## one vanadium atom on an unsupported GaS monolayer with one sulfur vacancy on the upper side, at the highest point of the minimum-energy path through the sheet
r²SCAN+rVV10 results
h above the central plane of the sheet: -1.67 angstrom
Bader effective charge of V, positive for electron loss: 1.06 e
μ_V (Hirshfeld): 2.42 μ_B
total magnetization: 3 μ_B
shortest vanadium–sulfur distance: 2.29 angstrom
shortest vanadium–gallium distance: 2.39 angstrom

## one Ca atom on free-standing monolayer 1T-PtSe2 with one Se vacancy in the upper face, where it lands from below
r²SCAN+rVV10 results
remark: this method missed its lab check
h above the central plane of the sheet: -2.71 angstrom

## one vanadium atom on free-standing monolayer 1H-MoSe₂ with a vacancy of one molybdenum and three of its selenium neighbours (cut from the upper face), adatom arriving from the upper side, at its relaxed position
r²SCAN+rVV10 results
remark: this method missed its lab check
h above the central plane of the sheet: 0.21 angstrom

## one Ne atom on free-standing monolayer 1H-MoSe2 with O in place of one Se of the upper face, in its physisorption well on the upper side
r²SCAN+rVV10 results
vertical height above the monolayer's mid-plane: 3.97 angstrom
lateral dist. to defect center: 0.07 angstrom
Bader net charge Q_Ne: -0.01 e
minimum guest-to-sheet neon–oxygen distance r_min: 2.87 angstrom
maximal single-atom displacement in the host sheet: 0.01 angstrom
total spin moment M_s: 0.00 μ_B

## one Nb atom on free-standing monolayer h-BN with a 21.8° tilt boundary of pentagons and heptagons, with N-N bonds, at its deepest site
r²SCAN+rVV10 results
h above the central plane of the sheet: -1.28 angstrom
Bader effective charge of Nb, positive for electron loss: 1.68 e
μ_Nb (Hirshfeld): 0.92 μ_B
total magnetization: 1 μ_B
shortest niobium–nitrogen distance: 1.95 angstrom
shortest niobium–boron distance: 2.20 angstrom

## single Ca atom on suspended single-layer 1T-HfSe₂ with one V_Se in the top face, adatom arriving from the upper side, at its relaxed position
r²SCAN+rVV10 results
remark: this method missed its lab check
h above the central plane of the sheet: 2.65 angstrom

## one Re atom on free-standing monolayer 1T-HfSe2 with one Se vacancy in the upper face, where it lands from below
r²SCAN+rVV10 results
remark: this method missed its lab check
h above the central plane of the sheet: -1.52 angstrom

## isolated F atom on suspended monolayer h-BN with one N monovacancy, as landed from above on the face-asymmetric relaxed defect (upper side defined)
r²SCAN+rVV10 results
vertical height above the monolayer's mid-plane: 1.69 angstrom
Bader net charge Q_F: -0.86 e
magnetic moment in the PAW sphere of F: 0.00 μ_B
minimum guest-to-sheet fluorine–boron distance r_min: 1.36 angstrom
maximal single-atom displacement in the host sheet: 0.88 angstrom
total spin moment M_s: 0.00 μ_B

## one Cl guest atom on free-standing monolayer 1H-MoS₂ in which one S of the top face is swapped for O, resting site of an atom coming from above
r²SCAN+rVV10 results
vertical height above the monolayer's mid-plane: 3.87 angstrom
Bader net charge Q_Cl: -0.32 e
magnetic moment in the PAW sphere of Cl: 0.39 μ_B
minimum guest-to-sheet chlorine–sulfur distance r_min: 2.42 angstrom
maximal single-atom displacement in the host sheet: 0.04 angstrom
total spin moment M_s: 1 μ_B